First-principles data

* TaV2Ge6 (C222), (001) surface, 6.6 Å film: PBEsol density of electronic states g(E) within roughly 0.2 eV on either side of the Fermi level 0.875 states/eV per atom, spin polarization P close to the Fermi level 1.11 %, highest spin magnetic moment among all atomic sites 1.156 Bohr magnetons
* MgCoO3 (R-3), (0001) surface, 18.0 Å film: PBEsol+DMFT largest long-lived d-shell local moment in the paramagnetic state 1.002 Bohr magnetons, largest instantaneous d-shell magnetic moment 1.557 Bohr magnetons
* Pt₆Cu₅Sb, (001) surface slab, film thickness ~12 Å, plane indexed on the ordered lattice, Au replacing the outermost Cu atoms: SOGGA density of electronic states g(E) within roughly 0.2 eV on either side of the Fermi level 0.478 states/eV per atom
* tetragonal Co₂AgCu (I4/mmm, No. 139), neutral missing Co atom (v_Co), supercell size: 36 atoms, reference: pure elements: r²SCAN energy of formation 1.1 eV
* Ni2AgCuIn2 (P3m1): LDA average volume per atom 14 Å^3/atom
* trigonal Mg₂Cd₄S₃Se₃ (P3m1, No. 156), neutral missing S atom (v_S) (next to 3 Cd and 1 Mg), supercell size: 36 atoms, reference: pure elements: HSE06 energy of formation 3.5 eV
* Ru3Co2Cu (Amm2): r²SCAN magnetic moment per atom 0.7 μB/atom
* trigonal Mg₃AuAg₂ (P3̄m1, No. 164), neutral missing Mg atom (v_Mg) (next to 7 Ag and 1 Au), 36-atom supercell: r²SCAN+SOC density of electronic states g(E) within roughly 0.4 eV on either side of the Fermi level 0.272 states/eV per atom